Computed values

Task: estimate the DFT (LDA) result for Hf6AlBSb (P-6).
Answer: electronic DOS in a window of about ±0.2 eV centered on the Fermi energy 0.493 states/eV per atom